Computed values

| compound | symmetry | system | method | remark | result |
|---|---|---|---|---|---|
| tetragonal NiMnN$_2$ | I$\bar{4}$2d | (1 1 0) slab, 7.5 Å film | r2SCAN meta-GGA | - | average nearest-neighbour interatomic distance 1.761 angstrom; distance between the top and bottom atomic planes of the slab 6.309 angstrom; minimum interatomic distance 1.634 angstrom |
| tetragonal MnCaSb$_2$ | P4/nmm | (1 0 0) slab, 6.4 Å film | HISS | not the ground state | theoretical electronic band gap 0.0 eV |
| monoclinic HfO2 | P21/c | (110) surface, 3.6 Å film | HSE12 | - | valence band maximum below the vacuum level 7.9 eV |
| ScTiMn4 | F-43m | - | MS0 | doubtful | DOS near E$_F$ (about ±0.4 eV) 0.591 states/eV per atom; DOS spin polarization near E$_F$ -3.94 %; largest atomic spin magnetic moment 1.290 μB |
| double perovskite OsYBa$_2$O$_6$ | - | hafnium on the yttrium site (HfY), 1 in 4 | mBEEF | not the ground state; doubtful: it includes the strain energy of another functional's geometry | substitutional energy 0.1 eV |
| tetragonal AlIr$_4$Ta$_3$ | P4/mmm | - | optB86b-vdW | - | theoretical electronic band gap 0.0 eV |
| monoclinic Cu$_4$Ni$_3$ | C2/m | - | r2SCAN+rVV10 | - | DOS near E$_F$ (about ±0.2 eV) 0.738 states/eV per atom; DOS spin polarization near E$_F$ -49.53 %; largest atomic spin magnetic moment 0.509 μB |
| tetragonal Pd$_6$Y$_2$B | P4/mmm | neutral palladium vacancy (VPd) (12-fold site), 36-atom cell | HSE06 hybrid DFT | - | DOS near E$_F$ (about ±0.4 eV) 0.276 states/eV per atom |
| orthorhombic TaHfSi | Ima2 | - | HSE06 hybrid DFT | - | DOS near E$_F$ (about ±0.4 eV) 0.402 states/eV per atom |
| tetragonal AlMnSi | P4/nmm | (0 0 1) slab, 22.8 Å film | DFT-LDA | doubtful: it includes the strain energy of another functional's geometry | specific surface energy 1.9 J/m² |
| In6GaNAs6 | P1 | neutral As vacancy (site 4 of 6), 42-atom cell, from the pure elements | r2SCAN meta-GGA | doubtful: it includes the strain energy of another functional's geometry | defect formation enthalpy ΔH$_f$ 2.4 eV |
| hexagonal Ta$_2$Zr | P6$_3$/mmc | (10$\bar{1}$0) slab, 9.6 Å film | DFT (PBEsol) | - | specific surface energy 2.2 J/m² |
| triclinic PtSi$_3$As$_2$ | P1 | gold on the platinum site (AuPt) (site 2 of 2), 1 in 6 | HSE06 hybrid DFT | doubtful: it includes the strain energy of another functional's geometry | substitutional energy 2.8 eV |
| rhombohedral CsIF$_6$ | R$\bar{3}$ | (11$\bar{2}$0) slab, 8.1 Å film | HSE06 hybrid DFT | - | valence band maximum below the vacuum level 8.5 eV |
| K2MgC2O6 | R-3m | Ag substituting for Mg, 1 in 4 | rev-vdW-DF2 | doubtful: the moment doesn't fit the electron count, so bands are partly filled on this k-mesh | total spin moment per cell 0.718 μB; largest atomic spin magnetic moment 0.288 μB |
| tetragonal MoZrO$_4$ | I4$_1$/amd | (1 1 0) slab, 7.0 Å film | r2SCAN meta-GGA | doubtful: two programs disagree under PBEsol | theoretical electronic band gap 1.3 eV |